TM gives Si-site Ge in Ba2SiSe4 (P21/m) (1 in 4) a computed largest energy gap near the Fermi level of 2.182 eV and a computed E_LUMO − E_HOMO of 2.182 eV.
DFT-HSE06 predicts that C substituting for Al (4-fold site) in Ca2Al2O5 (Ima2) (1 in 8) has a computed largest energy gap near the Fermi level of 2.563 eV, a computed E_LUMO − E_HOMO of 2.563 eV, a cell spin magnetic moment of 1 μ_B and a highest spin magnetic moment among all atomic sites of 0.239 μ_B.
DFT-HSE06 predicts that Gd substituting for Ba in cubic BaZrO3 (Pm-3m) (25% Gd) has a computed largest energy gap near the Fermi level of 4.764 eV and a computed E_LUMO − E_HOMO of 0.000 eV. Experiment gives undoped BaZrO3 (cubic perovskite, Pm-3m) a band gap of 5.3 eV.
mBJ gives a neutral vacancy on the N sublattice (site 1 of 2) in beta-trisilicon tetranitride (28-atom cell) a computed largest energy gap near the Fermi level of 3.009 eV and a computed E_LUMO − E_HOMO of 0.000 eV. In the lab, undoped Si3N4 (amorphous) shows a band gap of 5.0 eV (stoichiometric).